trigonal NiPt₂Zr₃Si₃ (P3m1) was studied in DFT (r2SCAN), where its D_calc equals 8.225 g/cc, its avg. NN distance r_NN equals 2.562 Å, its unit-cell parameter a equals 4.250 Å, its lattice constant c equals 10.41 Å and its Zr-site bond distance averaged over the first neighbor shell equals 2.722 Å. Within SevenNet-l3i5 (machine-learned potential), trigonal Ni₂Au₇ (P3̄1m) ([11̄00] axis strained by -1.5%, remaining dimensions unchanged) is found to have an E_strain of 2.124 meV per atom and an axial stress under uniaxial loading (tensile positive) of -2.774 GPa. In2LaPt (Cmcm) (on the lattice of Mg2LaPt) was studied in BEEF-vdW, where its D(E) averaged from about 0.2 eV below to about 0.2 eV above E_F equals 0.682 states/eV per atom. cubic AgV₃ (Pm3̄m) was studied in AM05, where its D(E) averaged from about 0.2 eV below to about 0.2 eV above E_F equals 1.634 states/eV per atom and its Fermi velocity averaged over the Fermi surface equals 2.423 10⁵ m/s. tetragonal Pt₉FeW₂ (P4/mmm) was studied in DFT (r2SCAN), where its elastic constant C13 equals 225.7 GPa, its elastic constant C33 equals 358.5 GPa, its elastic constant C44 equals 106.2 GPa, its max. atomic spin moment m_s equals 3.493 Bohr magnetons, its Poisson's ratio from the Hill-averaged bulk and shear moduli equals 0.350 and its polycrystalline longitudinal sound velocity equals 4.444 km s⁻¹. CrCo3S4 (P-43m) (-1% biaxial strain in the (001) plane) was studied in optB88-vdW, where its volume per atom equals 16.6 A^3/atom. IrNiCuAl (Pmmm) was studied in DFT (r2SCAN), where its heat of formation equals -0.40 eV/atom. Within MS-B86bl, tetragonal V₂W₅ (I4/mmm) is found to have a computed band gap E_g of 0.00 eV.